DFT results

* Ga₂TeSe (space group R3m): vdW-DF-C09 energy of formation -0.4 eV per atom
* SnSiGe2 (space group C2/m), -1% biaxial strain in the (001) plane: GFN1-xTB (tight binding) energy relative to the unstrained cell 1.768 meV/atom, mean in-plane stress, positive in tension -1.123 GPa
* Cs2HgF4 (space group I4/mmm), -3% biaxial strain in the (001) plane: MACE-MPA-0+D3(BJ) (machine-learned potential) volume 22 Å³ per atom
* BaCaPb2O6 (space group P4/mmm), on the lattice of BaCaHf2O6: PBE computed band gap 0.0 eV